Formula & Space group & System & Functional & Isotropic ¹³C hyperfine coupling constant [MHz] & Anisotropic ¹³C HFC A$_{aniso}$ (A∥ = A$_{iso}$ + 2A_aniso) [MHz] & Voronoi atomic spin population ρ [electrons] \\
\hline
4H-SiC & P63mc & P on Si's site next to interstitial C, 4H polytype, charge 0, spin 1/2, on the hexagonal site of Si, about Cs symmetry, nucleus: C with 4 Si at 1.85 to 1.91 Å, 2.67 Å from the atom with the most spin, mean of 2 alike & PBEsol on HSE06 geometries & 20.4 & 2.48 & 0.024 \\